Formula  Space group  Theory  Result
LaMn4Si2  #65  r2SCAN meta-GGA  largest atomic magnetic moment 3.75 μ_B; magnetization 0.00 T; magnitude of the spin polarisation P at the Fermi energy 0.00 %
PaP  Fm-3m  r2SCAN meta-GGA  formation energy -1.46 eV per atom